DFT results

V2N (vanadium nitride) (P-31m), vacancy-mediated iron diffusion, replacing vanadium, with a vanadium-site vacancy as its partner by PBEsol on r2SCAN geometries → μ(Fe) in the lowest-energy state 0.7 μB
MoP (P-6m2), Fe migration by the interstitial mechanism by PBEsol on r2SCAN geometries → Fe magnetic moment at the saddle point 0.34 μB
Ti2CN (I41/amd), vacancy-mediated iron diffusion, ordered alloy, substitutional on the Ti site, paired with a Ti vacancy by RPBE on r2SCAN geometries → Fe magnetic moment at the saddle point 1.64 μB
Ta (P42/mnm), Fe on Ta's site, the lowest of the inequivalent sites by RPBE on r2SCAN geometries → local magnetic moment on Fe 1.32 μB
HfC (hafnium carbide) (Fm-3m), vacancy-mediated iron diffusion, replacing carbon, with a carbon-site vacancy as its partner by RPBE on r2SCAN geometries → Fe magnetic moment at the saddle point 1.46 μB
NbSi2 (P6222), interstitial Fe by optB86b-vdW on r2SCAN geometries → local magnetic moment on Fe 0 μB